compound & space group & theory & ΔH$_f$ [eV atom⁻¹] & lab value \\
\hline
palladium(II) bromide & C2/c & r²SCAN+rVV10 & -0.38 & PdBr2 (P21/c): formation enthalpy = -104 kJ/mol \\